First-principles data

crystal & theory & remark & bond cleavage energy at 0 K [eV] \\
\hline
the gas-phase dissociation Cr(CO)5(NH3) → Cr(CO)5 + NH3 & PBE0-D3(BJ)//ωB97X-D3(BJ) & not checked against measurements & 1.23 \\
the gas-phase dissociation YEt2(NH2) → YEt(NH2) + C2H5 & B2GP-PLYP-D3(BJ)//ωB97X-D3(BJ) & not checked against measurements & 2.67 \\
the gas-phase dissociation SnCl3(OEt) → SnCl2(OEt) + Cl & CCSD(T)//ωB97X-D3(BJ) & not checked against measurements & 3.63 \\